Calculated properties

At the r²SCAN level, an O atom (bonded to 3 Ga; 2.33 Å from the defect) at interstitial H (charge +1; as a hydroxyl; nearest metals Ga at 2.4 Å, Ga at 2.5 Å, Ga at 2.5 Å, Ga at 2.6 Å and Zn at 2.8 Å) in low-density non-crystalline InGaZnO4 (mass density 5.24 g/cm³) (remark: such values missed their lab check; a learned potential made the glass) shows a ¹⁷O quadrupole coupling constant (C_Q) of 6.15 MHz and an EFG asymmetry parameter η of 0.26.